Computed values

When tetragonal BeCd3Te4 [I-42m, No. 121] (carriers: electrons) is calculated with a thermal average over PBEsol's bands (fitted to HSE06's, with spin-orbit coupling), the electron conductivity effective mass (HSE06) is 0.134 mₑ.

We ran DFT (r2SCAN) on Mg3NbN3F [R3m] and found that its width of the photon-energy interval showing hyperbolic behaviour is 0.89 eV, its CIE 1976 a,b chroma is 12, its perceptual lightness L* is 51, its a* is -7, its b* color value (+ yellow, − blue) is -10 and its minimum ħω_p over polarizations is 0.17 eV.

When tetragonal Cd5OS4 [I-4m2, No. 119] is calculated with perturbation theory (r²SCAN), the high-frequency dielectric constant used as input to AMSET is 5.7.

When tetragonal BiNd2O2 [I4/mmm, No. 139] is calculated with r²SCAN+rVV10, the formation energy is -2.86 eV/atom.

When the monoclinic W2SrBaO2N4(010) surface [Pc, No. 7] is calculated with DFT (r2SCAN), the surface energy γ is 1.20 J/m^2.

We ran hybrid DFT (HSE06) on tetragonal TaAu2CuTe4 [P-42m, No. 111] and found that its cell volume per atom is 30.0 Å^3/atom.

We ran DFT (r2SCAN) on the (10-1) surface of Mg2HfZr3N6 [C2/m] and found that its work function φ is 2.11 eV.

We ran DFT (r2SCAN) on the (001) surface of Al2SnTe [I-42d] and found that its surface energy γ is 0.68 J/m^2.

We ran DFT-PBEsol on rhombohedral TaCaN2 [R-3m, No. 166] and found that its ρ_calc is 8.77 g/cm^3, its formation energy with respect to competing phases is -46 meV per atom and its N(EF) is 0.30 per eV per atom.

When orthorhombic V2H [C222, No. 21] is calculated with DFT (r2SCAN), the intrinsic resistivity at 300 K is 17.8 uOhm cm.

We ran DFT (r2SCAN) on the (01-12) surface of TiSi3C4 [P3m1] (remark: may be polar) and found that its surface energy γ is 2.57 J/m^2.

When trigonal ZnCdMgP2 [P3m1, No. 156] is calculated with r²SCAN+rVV10, the magnetization M is 0.00 μB per atom.

We ran r²SCAN, intrinsic part, bands filled at 300 K on trigonal Hf2NH [P3m1, No. 156] and found that its σSH (r2SCAN) is -506 ħ/e S/cm and its collinear spin Hall conductivity from r2SCAN with spins parallel to the spin current is 213 ħ/e S/cm.

When monoclinic PtFeKO4 [P2/m, No. 10] (temperature: 300) is calculated with r²SCAN+U (remark: without scattering by spins), the lattice thermal conductivity along the most conductive direction at 300 K (BTE, r2SCAN+U) is 17.46 W/(m·K), the κl,avg (300 K, isotopically pure, BTE, r²SCAN+U) is 9.90 W/(m·K), the a-axis lattice thermal conductivity κ_lat at 300 K (r2SCAN+U, phonon BTE) is 9.48 W/(m·K), the b-axis lattice thermal conductivity κl at T = 300 K from Boltzmann transport theory at the r²SCAN+U level is 17.46 W/(m·K) and the lattice thermal conductivity along the c axis at 300 K (BTE, r2SCAN+U) is 2.97 W/(m·K).

When tetragonal Mn9Zn7S16 [P-4, No. 81] is calculated with DFT (r2SCAN), the cell volume per atom is 20.6 Å^3/atom.

When cubic Ac3NaGeTe3 [Pm-3m, No. 221] is calculated with Boltzmann transport at a constant relaxation time (r²SCAN's bands fitted to HSE06's, with spin-orbit coupling), the undoped Seebeck coefficient at 300 K is -12 μV/K, the electron m*_cond at n = 10²⁰ cm⁻³ and 300 K is 0.25 mₑ, the n-type Seebeck coefficient S (CRTA, n = 10²⁰ cm⁻³, T = 300 K) is -56 μV/K, the hole m*_cond at p = 10²⁰ cm⁻³ and 300 K is 0.26 mₑ, the thermopower at 300 K for hole doping of 10²⁰ cm⁻³ within the constant scattering time approximation is 57 μV/K and the complexity factor Nv*K* at an electron doping level of 10²⁰ cm⁻³ and T = 300 K is 2.2.